| Formula | Symmetry | System | Functional | Remark | Result |
|---|---|---|---|---|---|
| LaScTa2O8 | C2 | -3% biaxial strain in the (100) plane | r²SCAN+SOC | - | volume 12.0 Å³/atom |
| In2H2O2SeS | Pm | - | r2SCAN | - | mean distance from Se to its nearest neighbour 2.317 Å; mean distance from S to its nearest neighbour 2.437 Å |
| KBiTi2O6 | P4mm | - | r2SCAN | doubtful: two programs disagree under PBEsol | birefringence (extraordinary less ordinary index) -0.084 |
| LaRhNiGa2 | I-4m2 | on the lattice of SrRhNiGa2 | PBEsol | - | resistivity times mean free path, ρλ (along c) 7.731 10⁻¹⁶ Ω m² |